## gaseous GeFCl3⁺, doublet, cation of: trichlorofluorogermane
ωB97X-D3(BJ) results
widest Cl–Ge–F angle: 117 degrees